Calculated properties

NiVSi (F-43m), on the lattice of TaNiSi by PBE => D(E) averaged from about 0.2 eV below to about 0.2 eV above E<sub>F</sub> 1.378 states/eV per atom, avg. Fermi velocity v<sub>F</sub> 1.196 10⁵ m/s, near-E<sub>F</sub> spin polarization 89.52 %, max. atomic spin moment m<sub>s</sub> 0.824 μB